{"compound": "InAl2N3 (indium aluminum nitride)", "space_group": "I-4m2", "system": "biaxial ε∥ = -0.5%, (001) plane", "method": "r²SCAN", "volume [Å³/atom]": 11.9}
{"compound": "Ti6PdPt intermetallic", "space_group": "Pm-3", "system": "biaxial ε∥ = +0.75%, (110) plane", "method": "GGA-PBEsol", "density of states within about 0.2 eV of the Fermi level [states/eV per atom]": 1.279, "energy relative to the unstrained cell [meV/atom]": 1.162, "mean in-plane stress, positive in tension [GPa]": 1.584}
{"compound": "Bi2S3 (bismuth sulfide)", "space_group": "P2_1/m", "system": "at the lattice parameters of Bi2Se3", "method": "GGA-PBEsol", "remark": "without LO-TO splitting", "top optical phonon [cm-1]": 259}
{"compound": "Au3Si", "space_group": "P63/mmc", "method": "GGA-PBEsol", "density of states within about 0.2 eV of the Fermi level [states/eV per atom]": 0.306}
{"compound": "AgBGeO4", "space_group": "I-4", "method": "r²SCAN", "volume [Å³/atom]": 11.9}
{"compound": "half-Heusler TiPdGe", "method": "vdW-DF-C09", "hole mass (harmonic mean over directions) [m_e]": 0.813}
{"compound": "3R-ZnIn2S4", "system": "+1.5% biaxial strain in (0001), no Poisson relaxation", "method": "r²SCAN+D3(BJ)-ATM", "energy relative to the unstrained cell [meV/atom]": 4.904, "mean in-plane stress, positive in tension [GPa]": 2.231}
{"compound": "Re7Os intermetallic", "space_group": "P-6m2", "method": "LAK", "remark": "doubtful: it includes the strain energy of another functional's geometry", "energy of formation [eV/atom]": -0.03}
{"compound": "Tl2MoO2S2", "space_group": "C2/c", "method": "LDA", "hole mass (harmonic mean over directions) [m_e]": 1.114}
{"compound": "TiNb", "space_group": "Cmmm", "method": "r²SCAN-L", "density of states within about 0.2 eV of the Fermi level [states/eV per atom]": 2.085, "mean Fermi velocity [10⁵ m/s]": 3.676}
{"compound": "ordered Cd0.75Mg0.25S0.5Te0.5", "space_group": "R3m", "method": "r²SCAN", "energy of formation [eV/atom]": -0.79}
{"compound": "Nb5Ta", "space_group": "C2/m", "method": "GGA-PBEsol", "bulk modulus [GPa]": 187}
{"compound": "Rb4HgP2 (rubidium mercury phosphide)", "space_group": "R-3m", "method": "evGW0@r²SCAN", "computed band gap [eV]": 1.75}
{"compound": "Rb4H4TeS3", "space_group": "Cm", "method": "vdW-DF3-opt2", "computed band gap [eV]": 1.17}
{"compound": "B2PSb", "space_group": "R3m", "system": "uniaxially strained by -1% along [11-20]", "method": "GGA-PBEsol", "remark": "doubtful: differences from other cells or methods may come from unequal k-meshes, smearings or other settings; without LO-TO splitting", "top optical phonon [cm-1]": 778}
{"compound": "CaMg2P2O8", "space_group": "P-3", "method": "RS-DDH", "computed band gap [eV]": 9.04}
{"compound": "SrAlSi (strontium aluminum silicide)", "space_group": "I4_1md", "method": "r²SCAN", "density [g/cm³]": 3.242, "mean distance to the nearest neighbour [Å]": 2.753, "lattice constant a [Å]": 4.431, "lattice constant c [Å]": 14.89, "mean distance from the Al site to its 3 nearest neighbours [Å]": 2.520}
{"compound": "NbCoGe (niobium cobalt germanide)", "space_group": "P4/nmm", "method": "GGA-PBEsol", "bulk modulus [GPa]": 212}
{"compound": "BaSrSi4", "space_group": "C2221", "method": "r²SCAN", "energy of formation [eV/atom]": -0.43}
{"compound": "AgPd2Pt5", "space_group": "Amm2", "method": "PET-OMAD-S (machine-learned potential)", "energy of formation [eV/atom]": 0.03}
{"compound": "Sr4Ir4CdInSi2", "space_group": "I4mm", "method": "PET-OMat-S (machine-learned potential)", "remark": "without LO-TO splitting", "top optical phonon [cm-1]": 368}
{"compound": "Rb2KTcO4 (rubidium potassium technetium oxide)", "space_group": "I-4", "method": "r²SCAN+D3(BJ)", "computed smallest direct gap [eV]": 1.412}
{"compound": "YInN2 (yttrium indium nitride)", "space_group": "I4_1/amd", "method": "GGA-PBEsol", "elastic constant C13 [GPa]": 124.5, "elastic constant C33 [GPa]": 315.3, "elastic constant C44 [GPa]": 112.1, "Poisson's ratio (Hill average)": 0.257, "longitudinal speed of sound in a polycrystal [km/s]": 6.482, "transverse speed of sound in a polycrystal [km/s]": 3.705}
{"compound": "LiRuF6 (lithium ruthenium fluoride)", "space_group": "P312", "system": "biaxial ε∥ = -1.2%, (0001) plane", "method": "HSE", "lowest optical phonon at the zone centre (negative if imaginary) [cm⁻¹]": 120.8}
{"compound": "AsInO3", "space_group": "Pna21", "method": "GGA-PBEsol", "static permittivity": 14.3}
{"compound": "ScRh3 intermetallic", "space_group": "P6_3/mmc", "method": "MACE-MPA-0 (machine-learned potential)", "remark": "without LO-TO splitting", "top optical phonon [cm-1]": 209}
{"compound": "Au2GeTe3", "space_group": "Imm2", "method": "HSE", "computed band gap [eV]": 0.00}
{"compound": "Al4SiC4", "space_group": "P63mc", "system": "+1.5% uniaxial strain along [11-20]", "method": "r²SCAN", "energy relative to the unstrained cell [meV/atom]": 2.594, "uniaxial stress, positive in tension [GPa]": 4.899}
{"compound": "Sc2LiCuO4 (scandium lithium copper oxide)", "space_group": "R-3m", "system": "m/n superlattice, m = 2, n = 2", "method": "GGA-PBEsol", "volume [Å³/atom]": 12.5}
{"compound": "Sc3Co6Cd2In intermetallic", "space_group": "C2/m", "method": "PBEsol+SOC", "computed band gap [eV]": 0.00}
{"compound": "Cu2CrS4 (copper chromium sulfide)", "space_group": "I-42m", "method": "rev-vdW-DF2+U", "hole mass (harmonic mean over directions) [m_e]": 0.745}
{"compound": "CuIn5 intermetallic", "space_group": "P4/mmm", "method": "GGA-PBEsol", "density of states within about 0.2 eV of the Fermi level [states/eV per atom]": 0.429}